Calculated properties

With PET-OMAD-S (machine-learned potential), we obtain for the ordered In0.5Ga0.5N(110) surface (I-42d, #122) (3.4 Å film) a surface energy per unit area of 1.35 J m-2.

With r2SCAN, we obtain for the (001) face of palladium ditelluride (PdTe2) (Pa-3, #205) (16.7 Å film) a surface energy per unit area of 0.25 J m-2.